Computed values

| crystal | symmetry | system | method | remark | hole conductivity effective mass (directional harmonic mean) [m_0] |
|---|---|---|---|---|---|
| RbAlO₂ | Pna2₁, #33 | (001)-plane biaxial strain: -2% | DFT (PBE) | doubtful | 1.661 |